DFT-PBE gives a neutral Si vacancy (site 1 of 2) in GeSi2N4 in P21/m (28-atom cell, from the pure elements) a formation energy E$_{f}$ of 11.27 eV.